| crystal | theory | remark | result |
|---|---|---|---|
| the Σ5 (310)[001] symmetric tilt grain boundary in bcc Mo | r2SCAN meta-GGA | this method missed its lab check | interfacial energy of the grain boundary 1.835 J/m2; excess volume divided by interface area, δV 0.24 Å |
| the gas-phase dissociative electron attachment e⁻ + IrO4 → IrO3⁻ + O | CCSD(T)//ωB97X-D3(BJ) | not checked against measurements; a large triples correction | 0 K thermochemical threshold energy -0.57 eV |